Simulation summary

Formula & Space group & Case & Theory & Result \\
\hline
rubidium magnesium mercury fluoride (Rb$_{2}$MgHgF$_{6}$) & Fm$\bar{3}$m, cubic & - & DFT-PBEsol & ΔE$_{f}$ -2.6 eV per atom \\
cadmium osmium chloride (CdOsCl$_{6}$) & R$\bar{3}$, rhombohedral & - & SevenNet-0 (machine-learned potential) & arithmetic mean of the Voigt and Reuss shear moduli 9.98 GPa; aggregate Young's modulus Y (VRH) 26.15 GPa; C$_{11}$ 37.29 GPa; C$_{12}$ 14.70 GPa; C$_{13}$ 16.14 GPa; C$_{33}$ 38.58 GPa \\
intermetallic Mg$_{5}$Pd$_{4}$Pt & P4/mmm, tetragonal & - & DFT-PBEsol & average volume per atom 15 Å³ per atom \\
moschelite (HgI) & I4/mmm & at 0.5 GPa & HSE06+D3(BJ) & calculated minimum direct band gap 2.551 eV \\
S1 Se5 Sn2 V1 & Cm, monoclinic & - & rev-vdW-DF2 & ΔE$_{f}$ -0.4 eV per atom \\
sodium aluminum selenide (NaAlSe$_{2}$) & I$\bar{4}$2d, tetragonal & keeping the AgAlSe$_{2}$ lattice & DFT-HSE06 & effective mass of electrons 0.25 m_0 \\
RuIn3 & P42/mnm & +3% biaxial strain in the (110) plane & DFT-HSE06 & average volume per atom 23 Å³ per atom \\
CoSc2O & R-3m & -3% uniaxial strain along [0001] & DFT-r2SCAN & strain averaged over the two transverse directions 0.852 % \\
rutile SnO$_{2}$ & P4$_{2}$/mnm, tetragonal & -0.75% (100) biaxial strain & TASK & directionally averaged hole effective mass (harmonic mean) 1.461 m_0 \\
molybdenum nitride (MoN) & Pnma, orthorhombic & - & DFT-r2SCAN & polycrystalline transverse sound velocity 4.959 km s⁻¹; elastic Debye temperature θ$_{D}$ 757.0 K \\
barium scandium oxide (Ba$_{2}$Sc$_{2}$O$_{5}$) & P4/mmm, tetragonal & at 20 gigapascals & rigid-ion Morse (force field) & arithmetic mean of the Voigt and Reuss shear moduli 66.07 GPa; aggregate Young's modulus Y (VRH) 179.0 GPa; C$_{11}$ 358.0 GPa; C$_{12}$ 240.4 GPa; C$_{13}$ 127.6 GPa; C$_{33}$ 237.9 GPa \\
intermetallic Hf$_{3}$Zr$_{2}$TiPd$_{6}$ & Cmm2, orthorhombic & - & DFT-r2SCAN & DOS near E$_{F}$ (about ±0.4 eV) 0.862 states/eV per atom \\
Sn3S2Se2Te2 & P3m1 & P3m1 order with 0% unlike pairs & r2SCAN+D3(BJ) & average volume per atom 27 Å³ per atom \\
SnZrO3 & P4mm & -1% uniaxial strain along [110] & MACE-MPA-0+D3(BJ) (machine-learned potential) & strain energy per atom 0.567 meV per atom; axial stress under uniaxial loading (tensile positive) -1.214 GPa \\
thallium potassium sulfide (TlKS) & Pnma, orthorhombic & - & SCAN & effective mass of electrons 0.56 m_0 \\
strontium aluminum niobium oxide (Sr$_{2}$AlNbO$_{6}$) & P4/mmm, tetragonal & P4/mmm site ordering, fraction of unlike pairs = 67% & DFT-r2SCAN & calculated electronic band gap 2.6 eV \\